Simulation summary

Ga2AlP2Sb [Cm]
functional: HSE06 hybrid DFT
calculated direct band gap: 1.554 eV

As4GePbZn2 [Fmm2, No. 42]
functional: r2SCAN meta-GGA
DOS within ~0.4 eV of EF: 0.096 states/eV per atom